crystal, case, functional, remark, result
bare (111) face of copper, "reaction Hf(NMe2)4 → Hf(NMe2)3* + NMe2* (Hf(NMe2)4 = tetrakis(dimethylamido)hafnium) at a full inhibitor layer of butyltrihydroxysilane (bound by Si(nBu)(OH)3 → SiC4H11O3* + ½ H2; 5.4 per nm²), less one molecule per cell,, in-plane cell area 1.48 nm²", optB88-vdW//r2SCAN+rVV10, "not checked against measurements; a surface atom is drawn up, over an unknown barrier; from a constrained structure, not a true saddle; the inhibitors move aside, over an unknown barrier; the reference layer relaxed to a lower form", transition-state energy (relative to the separated reactants) 2.81 eV; activation barrier (from the adsorbed state) 3.62 eV
a-Al2O3 slab with 7.2 surface OH per nm², "GaCl3 adsorbed on a full inhibitor layer of (dimethylamino)trimethylsilane (bound by SiMe3(NMe2) + H* → SiC3H9* + C2H7N; 2.7 per nm²), less one molecule per cell,, in-plane cell area 1.11 nm²", transition-state theory on optB88-vdW//r2SCAN+rVV10, not checked against measurements; one patch of a glass that a learned potential made; the slab has a lower form; with estimated vibrations, log10 of the rate constant of molecular desorption in s⁻¹ (150 °C) -7.1; log10 of the rate constant of molecular desorption in s⁻¹ (250 °C) -2.3; log10 of the rate constant of molecular desorption in s⁻¹ (350 °C) 1.0
a-SiO2 slab with 4.1 surface OH per nm², "reaction O-H* + RuO4 → O-RuO3(OH)* at a full inhibitor layer of (dimethylamino)dimethyl(octyl)silane (bound by SiMe2(nOct)(NMe2) + H* → SiC10H23* + C2H7N; 2.8 per nm²), less one molecule per cell,, in-plane cell area 1.45 nm²", r2SCAN+rVV10, an unconfirmed saddle; one patch of a glass that a learned potential made; the reference layer relaxed to a lower form; the slab has a lower form, reacting H-O distance at the transition state (shortest of 4) 1.07 Å; reacting H-O distance at the transition state (longest of 4) 1.35 Å; reacting Ru-O distance at the transition state 2.20 Å
amorphous HfO2 with 6.7 OH per nm², "reaction C2H5S* + H2O → EtSH + OH* at a full inhibitor layer of ethanethiol (bound by EtSH + OH* → C2H5S* + H2O; 3.3 per nm²), 1.19 nm² cell, gas at 10 Pa", transition-state theory on HSE06-D3(BJ)//r2SCAN+rVV10, r2SCAN+rVV10 missed its lab check on layers' densities and losses; one patch of a glass that a learned potential made; the reference surface relaxed to a lower form; the saddle may be that of another motion, Arrhenius activation energy of the reaction from the adsorbed state (250 °C) 0.60 eV; log10 of the rate constant of the reaction from the adsorbed state in s⁻¹ (250 °C) 5.7; log10 of the reverse rate constant in s⁻¹ (250 °C) 6.7; log10 of the reaction probability per collision (250 °C) -5.6
bare W(110), "reaction MoCl5 → MoCl4* + Cl* at a full inhibitor layer of (3-aminopropyl)triethoxysilane (bound by APTES → SiC7H18NO2* + C2H5O*; 1.3 per nm²), 1.48 nm² cell, gas at 10 Pa", transition-state theory on rev-vdW-DF2//r2SCAN+rVV10, "not checked against measurements; from a constrained structure, not a true saddle; other bonds change too; the reference layer relaxed to a lower form; with estimated vibrations", log10 of the reverse rate constant in s⁻¹ (400 °C) 10.5
clean TiN (100) facet, "reaction RuCpEt(CO)2 → C9H9O2Ru* + H* (by C-H scission, with the H going to the surface's N; RuCpEt(CO)2 = dicarbonyl(cyclopentadienyl)(ethyl)ruthenium), lateral cell area 1.16 nm², under 10 Pa of gas", transition-state theory on optB88-vdW//r2SCAN+rVV10, "r2SCAN+rVV10 missed its lab check on sticking probabilities; the product can fall back, so it assumes a further step that takes 1 s; with estimated vibrations", "log10 of the net rate per site in s⁻¹, ignoring competing reactions (150 °C) -15.1; log10 of the net rate per site in s⁻¹, ignoring competing reactions (250 °C) -13.3; log10 of the net rate per site in s⁻¹, ignoring competing reactions (350 °C) -13.8; log10 of the net rate per site in s⁻¹, ignoring competing reactions (450 °C) -14.1"
bare (0001) face of ruthenium, "bis(cyclopentadienyl)cobalt adsorbed on a full inhibitor layer of (dimethylamino)trimethylsilane (bound by SiMe3(NMe2) → SiC5H14N* + ½ H2; 1.9 per nm²), less one molecule per cell,, lateral cell area 1.57 nm², under 10 Pa of gas", transition-state theory on r2SCAN+rVV10, not checked against measurements; with estimated vibrations, "log10 of the equilibrium fractional coverage by the intact molecule, ignoring reactions (250 °C) 0.0"
bare (110) face of molybdenum, "reaction C2H5S* → C2H4 + SH* at a full inhibitor layer of diethyl disulfide (bound by Et2S2 → 2 C2H5S*; 2.6 per nm²), in-plane cell area 1.54 nm²", r2SCAN+rVV10, "this method missed its lab check on layers' densities and losses; from a constrained structure, not a true saddle; the saddle may be that of another motion", activation barrier 0.90 eV
amorphous WO3 with 4.1 OH per nm² (a model of tungsten's native oxide), "reaction MoCl5 → MoCl4* + Cl* at a full inhibitor layer of ethanol (bound by EtOH + OH* → C2H5O* + H2O; 3.4 per nm²), 1.46 nm² cell", r2SCAN+rVV10, one patch of a glass that a learned potential made, reacting Mo-O distance at the transition state 1.80 Å; reacting Cl-W distance at the transition state 2.38 Å; reacting Mo-Cl distance at the transition state 3.20 Å; reacting O-W distance at the transition state 2.01 Å
(0001) facet of hexagonal La2O3 bearing 10.0 hydroxyl (OH) groups per square nanometer, "reaction [C4H9S]* + Ru(tmm)(CO)3 → [C4H9S]Ru(tmm)(CO)2* + CO (Ru(tmm)(CO)3 = tricarbonyl(trimethylenemethane)ruthenium) at a full inhibitor layer of butanethiol (bound by BuSH + OH* → C4H9S* + H2O; 5.8 per nm²), lateral cell area 1.20 nm², under 10 Pa of gas", transition-state theory on HSE06-D3(BJ)//r2SCAN+rVV10, "not checked against measurements; from a constrained structure, not a true saddle; the slab has a lower form; the surface has many forms, and lower ones may exist; with estimated vibrations", log10 of the rate constant of the reaction from the adsorbed state in s⁻¹ (250 °C) -48.6
"Si(100)-(2×1), with one NH2 and one H on each dimer, and every NH2 on the same side of the row", "tricarbonyl(trimethylenemethane)ruthenium adsorbed on a full inhibitor layer of butanethiol (bound by BuSH + NH2* → C4H9S* + NH3; 3.4 per nm²), 1.18 nm² cell", HSE06-D3(BJ)//r2SCAN+rVV10, not checked against measurements, molecular adsorption energy (negative if bound) -0.48 eV
amorphous MoO3 with 4.1 × 10¹⁴ OH/cm² (model of Mo native oxide), "H2O adsorbed on a full inhibitor layer of acetic acid (bound by AcOH + OH* → C2H3O2* + H2O; 4.1 per nm²), in-plane cell area 1.46 nm²", transition-state theory on HSE06-D3(BJ)//r2SCAN+rVV10, r2SCAN+rVV10 missed its lab check on layers' densities and losses; one patch of a glass that a learned potential made, Arrhenius activation energy of molecular desorption (250 °C) 0.27 eV; log10 of the rate constant of molecular desorption in s⁻¹ (150 °C) 11.8; log10 of the rate constant of molecular desorption in s⁻¹ (250 °C) 12.4; log10 of the rate constant of molecular desorption in s⁻¹ (350 °C) 12.8; log10 of the rate constant of molecular desorption in s⁻¹ (450 °C) 13.1